At the HSE06 on r²SCAN geometries level, GaN:Mg (P63mc, [Mg] = 2.7×10²¹ cm⁻³, 6.25% of Ga sites) (neutral dopants in a periodic supercell, undoped r2SCAN lattice parameters, without SOC) (remark: not checked against measurements) shows a magnesium character of the conduction band edge of 0.5 % and a CBM spin splitting (minority − majority) of 0.027 eV.